monoclinic HfO$_{2}$, $\mathrm{Ti_{Hf}}$–$\mathrm{Ca_{Hf}}$ center, charge -1, spin 1/2, about C1 symmetry, nucleus: Hf with 7 O at 1.98 to 2.30 Å, 2.18 Å from the atom with the most spin by r2SCAN on HSE06 geometries (remark: this charge is never the stable one; the isotropic part lacks core polarization) → isotropic ¹⁷⁷Hf hyperfine coupling a -18.3 MHz, axial ¹⁷⁷Hf hyperfine coupling b (A∥ = a + 2b) 0.69 MHz